Computed values

- GaN (0001) surface, 2×2, Ga adatoms, otherwise adsorbate-free, neutral Sb atom on N's site, cell cross-section 1.05 nm² parallel to the surface: r2SCAN+rVV10 Bader atomic charge of Sb in layer 6 -0.69 e